Simulation summary

GGA-PBEsol predicts that trigonal hafnium zirconium tungsten nitride HfZrW2N4 (space group No. 164) (1 + 1 superlattice) has a calculated electronic band gap of 0.0 eV. PBE+D3(BJ) predicts that a 2D slab of cadmium chloride CdCl2 has a calculated electronic band gap of 4.0 eV. HSE06 hybrid DFT predicts that tetragonal Ca2AsH (space group No. 123) (remark: doubtful: the step to a band edge, which was taken from another method's bands, may not hold here) has a calculated electronic band gap of 0.2 eV. GGA-PBE gives BaSrCd4As4 (space group P-3m1) (2 + 2 superlattice) a calculated electronic band gap of 0.1 eV. As measured, AlN (P63mc) has a band gap of 6.1 eV. HSE06@PBE predicts that wurtzite AlN (space group No. 186) has a calculated electronic band gap of 5.4 eV. HSE06@PBE gives Sb2SSeI2 (space group Pmn21) a calculated electronic band gap of 2.1 eV. GGA-PBEsol gives rhombohedral lithium copper tantalum oxide LiCuTa2O6 (space group No. 155) (1 + 1 superlattice) a calculated electronic band gap of 0.9 eV. DFT-LDA predicts that trigonal WMoS2Te2 (space group No. 156) has a calculated electronic band gap of 0.4 eV. GW (G0W0@PBE) predicts that tetragonal SiC3 (space group No. 115) has a calculated electronic band gap of 2.2 eV. GGA-PBE gives orthorhombic hafnium zirconium niobium nitride HfZrNb2N4 (space group No. 26) (2 + 2 superlattice) a calculated electronic band gap of 0.0 eV. r2SCAN+rVV10 predicts that a 2D slab of BiSbSeTe2 has a calculated electronic band gap of 0.9 eV. HSE06@PBE predicts that a sheet of SnSe2 (two layers, parallel, Se over Sn) has a calculated electronic band gap of 1.0 eV. GGA-PBE gives tetragonal Zn4S2TeSe (space group No. 115) (2 + 2 superlattice) a calculated electronic band gap of 1.1 eV. revPBE gives monoclinic zirconium tungsten tin sulfide ZrWSn2S8 (space group No. 12) a calculated electronic band gap of 0.0 eV. HSE06 hybrid DFT predicts that a 2D slab of cadmium fluoride CdF2 has a calculated electronic band gap of 5.9 eV. GGA-PBE gives orthorhombic Pd2Fe2CoPtNi2 (space group No. 47) (1 + 1 superlattice) a calculated electronic band gap of 0.0 eV.